First-principles data

Compound & System & Theory & a$_{iso}$(¹⁷O) [MHz] & ¹⁷O anisotropic HFCC A$_{aniso}$ (A∥ = A$_{iso}$ + 2A_aniso) [MHz] & Electric quadrupole interaction constant eQV_zz/h of O-17 [MHz] & EFG asymmetry (V$_{xx}$ − V$_{yy}$)/V$_{zz}$ & Atomic spin population (Voronoi partitioning) [electrons] & Atomic p spin population ρ$_{p}$ (PAW sphere) [electrons] \\
\hline
alpha-aluminum oxide & magnesium-zirconium pair (MgAl–ZrAl), charge -1, spin 1/2, about C1 symmetry, nucleus: O with 2 Al at 1.78 to 1.89 Å, 1 Mg at 1.98 Å and 1 Zr at 2.15 Å, 2.15 Å from the atom with the most spin & DFT-HSE06 & -5.28 & -3.44 & 2.05 & 0.26 & 0.038 & 0.007 \\